compound  symmetry  functional  remark  average high-frequency dielectric constant  static refractive index n(0) averaged over directions
AcAlTe2  P21/m  PBEsol  doubtful  15.53  3.941